First-principles data

At the RPBE-D3//r²SCAN+rVV10 level, C2H2 on H-terminated Si0.5Ge0.5(100)-(2×1), with one H per dimer atom (coverage 0.82 per nm², reacted: 1 of its C on 1 Ge, 1 of its C on 1 Si, inserted into a surface bond, and in the surface 1 Ge-Si bond opened) (remark: not checked against measurements; one random arrangement of the alloy; other products may be lower) shows an energy of reactive adsorption from the gas phase, negative for exothermic adsorption of -1.72 eV.
At the rev-vdW-DF2 level, SiI4 adsorbed on Ru(0001)-(2×2)-O with 0.25 ML O in hcp hollows (coverage 0.99 per nm², reacted: split into SiI (on O and Ru) and 3 × I (on Ru), 3 I-Si bonds opened) (remark: not checked against measurements; other products may be lower) shows an energy of reactive adsorption from the gas phase, negative for exothermic adsorption of -5.60 eV.
At the ωB97M-V//r²SCAN+rVV10 level, H2S adsorbed on bare hexagonal La2O3(0001) (coverage 0.83 per nm², reacted: split into SH (on La) and H (on O), 1 S-H bond opened) (remark: not checked against measurements; other products may be lower) shows an energy of reactive adsorption from the gas phase, negative for exothermic adsorption of -1.30 eV.
According to vdW-DF2, SiMe3(NHSiMe3) adsorbed on bare Rh(111) (coverage 1.01 per nm², reacted: split into Si2C4H13N (on Rh) and 2 × CH3 (on Rh), 2 Si-C bonds opened) (remark: the same calculation in r2SCAN+rVV10 missed its lab check; other products may be lower) has an energy of reactive adsorption from the gas phase, negative for exothermic adsorption of 0.02 eV.
According to r²SCAN+rVV10, N2O on clean NiAl(110) (coverage 1.08 per nm², reacted: split into N2 (on Ni) and O (on Al and Ni), 1 N-O bond opened) (remark: this method missed its lab check; other products may be lower) has an energy of reactive adsorption from the gas phase, negative for exothermic adsorption of -4.01 eV.
According to vdW-DF2, AlCl3 on clean RuAl(110) (coverage 1.00 per nm², reacted: split into AlCl2 (on Ru) and Cl (on Al and Ru), 1 Al-Cl bond opened) (remark: the same calculation in r2SCAN+rVV10 missed its lab check; counts from the monomer, though the vapour can be largely dimers; other products may be lower) has an energy of reactive adsorption from the gas phase, negative for exothermic adsorption of -1.44 eV.
According to r²SCAN+rVV10, WF6 on dehydrated amorphous SiO2 with strained, exposed Si and 1.4 free OH/nm² (coverage 0.69 per nm², reacted: split into WF5 (on O) and F (on Si), 1 W-F bond opened) (remark: this method missed its lab check; one small patch, and a learned potential made the glass; the surface is metastable, as it has a lower form; other products may be lower) has an energy of reactive adsorption from the gas phase, negative for exothermic adsorption of -3.63 eV.
At the RPBE level, HBr on clean Ir(111) (coverage 0.98 per nm², reacted: split into Br (on Ir) and H (on Ir), 1 Br-H bond opened) (remark: the same calculation in r2SCAN+rVV10 missed its lab check; other products may be lower) shows an energy of reactive adsorption from the gas phase, negative for exothermic adsorption of -1.13 eV.
According to vdW-DF2, SF4 on clean W(110) (coverage 0.88 per nm², reacted: split into S (on W) and 4 × F (on W), 4 S-F bonds opened) (remark: the same calculation in r2SCAN+rVV10 missed its lab check; other products may be lower) has an energy of reactive adsorption from the gas phase, negative for exothermic adsorption of -11.16 eV.
At the HSE06-D3//r²SCAN+rVV10 level, Zr(NMe2)4 adsorbed on Si(100)-(2×1), with one Cl on each dimer atom (coverage 0.85 per nm², reacted: split into ZrC6H18N3Cl (with Cl from the surface, unbound) and C2H6N (on Si), 1 Zr-N bond opened) (remark: not checked against measurements; other products may be lower) shows an energy of reactive adsorption from the gas phase, negative for exothermic adsorption of -0.92 eV.
At the vdW-DF2 level, SiH3(NiPr2) on clean Pt(111) (coverage 0.94 per nm², reacted: split into SiC6H14N (on Pt) and 3 × H (on Pt), 3 Si-H bonds opened) (remark: the same calculation in r2SCAN+rVV10 missed its lab check; other products may be lower) shows an energy of reactive adsorption from the gas phase, negative for exothermic adsorption of -2.77 eV.
At the vdW-DF2 level, InMe3 adsorbed on bare Ti(0001) (coverage 0.84 per nm², reacted: split into InCH3 (on Ti) and 2 × CH3 (on Ti), 2 In-C bonds opened) (remark: the same calculation in r2SCAN+rVV10 missed its lab check; other products may be lower) shows an energy of reactive adsorption from the gas phase, negative for exothermic adsorption of -3.89 eV.